Formula & Space group & Theory & Phonon ⟨Γ/ω⟩ at 300 K (PBEsol, BTE) [%] & Lowest directional lattice thermal conductivity at 300 K (PBEsol) [W/m·K] & PBEsol lattice thermal conductivity anisotropy κ$_{max}$/κ$_{min}$ at 300 K & κ$_{L}$ in the highest-conductivity direction (BTE, PBEsol, 300 K) [W/m·K] & Mean free path at which the normalised cumulative κ$_{ph}$ reaches 0.5 at 300 K in PBEsol BTE calculations [nm] & Average lattice thermal conductivity of the isotopically pure crystal at 300 K (BTE, PBEsol) [W/m·K] \\
\hline
omeiite (OsAs2) & Pnnm & PBEsol & 0.4 & 29.80 & 1.1 & 32.42 & 81.3 & 31.73 \\
YAgS$_{2}$ & P3m1 & PBEsol & 6.9 & 0.80 & 1.7 & 1.40 & 12.9 & 1.20 \\